First-principles data

We ran PBEsol on Ni4Pd (Immm) and found that its net magnetic moment is 0.59 μB/atom.
When the (110) face of Mn4FePtNi4 (#83) (thickness t = 18.8 Å) is calculated with HSE06 (remark: doubtful: the cells may differ in a second way, such as a distortion that only some of them made, so their differences needn't come from the stated change), the net magnetic moment is 2.35 μB/atom.
When Co2PdCu3Sn2 (#69) is calculated with HISS (remark: doubtful), the net magnetic moment is 0.45 μB/atom.
When a free-standing 2D crystal of HfV2SnS8 (#6) (2-layer-thick film) is calculated with rev-vdW-DF2, the net magnetic moment is 0.17 μB/atom.
We ran LDA+U on a free-standing 2D crystal of InCrS3 (#36) (1L) and found that its net magnetic moment is 0.60 μB/atom.
When the (311) face of L12 Fe3Pt (#221) (thickness t = 5.5 Å) is calculated with HSE06, the net magnetic moment is 2.57 μB/atom.
When a free-standing 2D crystal of VP2S6 (#146) (2-layer-thick film) is calculated with TASK, the net magnetic moment is 0.11 μB/atom.
When U4ReOsAl6 (#164) is calculated with rVV10, the net magnetic moment is 0.79 μB/atom.
We ran r2SCAN on the (110) face of CrIrAl2 (#225) (thickness t = 4.2 Å) and found that its net magnetic moment is 1.09 μB/atom.
When NiNbO4 (#109) is calculated with HISS, the net magnetic moment is 0.17 μB/atom.
We ran HISS on InRuCo2C (Cmmm) and found that its net magnetic moment is 0.54 μB/atom.
When RuTlF6 (#166) is calculated with HISS, the net magnetic moment is 0.38 μB/atom.